DFT results

We ran DD-RSH-CAM on As(Mg) in ordered Mg₀.₂₅Zn₀.₇₅Se (P4̄3m, no. 215) (atomically ordered alloy) and found that its (0/−) CTL above the VBM is 2.75 eV and its (0/−) CTL below the CBM is 0.62 eV. We ran harmonic transition-state theory on optB88-vdW//rev-vdW-DF2 on the reaction SiH2Cl2* → SiHCl2* + H* on Si-terminated PtSi(011) (axes b < a < c) precovered with 4.4 PF3 per nm² (cell cross-section 1.58 nm^2) (remark: the same calculation in rev-vdW-DF2 missed its lab check on clean surfaces' barriers; the layer has a lower arrangement that the search missed; the barrier may be too high, as the path starts above the reactants' lowest state; the layer rearranges into a higher form than its reference, and a lower one may exist; the search may have missed a lower arrangement of the layer) and found that its log10(k_f/s⁻¹) at 200 °C is 2.6, its log10(k_f/s⁻¹) at 300 °C is 4.2, its log10(k_f/s⁻¹) at 400 °C is 5.3 and its log10 of the reactive sticking coefficient at 300 °C, neglecting site blocking by the layer is -8.7. We ran r²SCAN+rVV10 on a freestanding (100)-oriented film of SnO₂ in the α-PbO₂ structure (Pbcn, 3 cation layers thick) (bare slab, Miller indices for a 4.7 × 5.7 × 5.2 Å cell) (remark: not checked against measurements) and found that its mean Bader charge of the cations in cation layer 1, counted inward from the surface and averaged over the two faces is 2.45 e and its mean Bader charge of the cations in cation layer 2, counted inward from the surface and averaged over the two faces is 2.58 e. We ran DD-PBE0 on HSE06 geometries on Mg on Hf's site next to a vacancy of O in HfZrO4 (Pc) (polar orthorhombic phase, Hf and Zr in alternate (001) planes, charge +1, spin 1/2, on the O site with 2 Hf and 1 Zr at a mean 2.11 Å, about C1 symmetry, nucleus: O with 1 Hf at 2.09 Å and 2 Zr at 2.09 to 2.15 Å, 2.62 Å from the atom with the most spin) (remark: this charge is never the stable one) and found that its isotropic ¹⁷O HFCC is -5.54 MHz, its anisotropic ¹⁷O hyperfine coupling constant b (A∥ = a + 2b) is -5.71 MHz, its ¹⁷O quadrupole coupling constant is 1.04 MHz and its Voronoi atomic spin population ρ is 0.030 electrons. We ran HSE06 on Zn(Si)-Coᵢ in silicon (Si) (charge -1, spin 1, about C3v symmetry, nucleus: Si with 4 Si at 2.34 to 2.39 Å and 1 Co at 2.48 Å, 2.48 Å from the atom with the most spin, mean of 3 alike) (remark: the isotropic part lacks core polarization) and found that its Si-29 contact hyperfine constant is -5.55 MHz and its anisotropic ²⁹Si hyperfine constant b (A∥ = a + 2b) is -0.58 MHz. We ran r²SCAN on Ni substituting for Si at the Si core of an intrinsic (vacancy-type) Frank partial in silicon carbide (SiC) (P6₃mc, no. 186) (4H polytype, b = 1/4[0001], u = ⟨11-20⟩, stacking-fault plane (0001), lowest-energy core model found, linear defect density 1 per 12.3 Å) (remark: this method missed its lab check in Si; the clean core has a lower form, which was corrected for) and found that its E_b to the dislocation (E_b > 0 attractive), E_F − E_VBM = 0.57 eV is 2.64 eV and its E_b to the dislocation (E_b > 0 attractive), E_F − E_VBM = 1.74 eV is 2.22 eV. When single-layer NbOBr₂ with the NbOI₂-type structure (-1% biaxial, metal displacements within the cell antiparallel, at the polar phase's lattice parameters) is calculated with r²SCAN+rVV10 (remark: not checked against measurements), the E_rel (reference: polar structure) is 2.88 meV per 8-atom cell. We ran PBEsol on a single Au adatom on monolayer WSe2 under 1.5% of biaxial tension (remark: the same calculation in r2SCAN+rVV10 missed its lab check on metal adatoms) and found that its adatom adsorption energy E_ads (gas-phase atom as zero, negative if bound) is -1.025 eV.